Within rVV10, P substituting for S (next to 1 Mo and 2 Re) in NbMo2ReS8 (space group Pmm2) (1 in 16) is found to have a DOS within ~0.4 eV of E_F of 0.325 states/eV per atom.